Simulation summary

crystal & symmetry & system & theory & result \\
\hline
Ta4NbC5 & No. 166 & C-site Si (site 2 of 3), site fraction 1/20 & DFT-r2SCAN & density of states within about 0.4 eV of the Fermi level 0.304 states/eV per atom \\
TeSe3 & Cmmm & - & DFT-PBEsol & density of states within about 0.4 eV of the Fermi level 0.546 states/eV per atom; energy of mixing from Te and Se in the Cmmm structure -8.657 meV/atom \\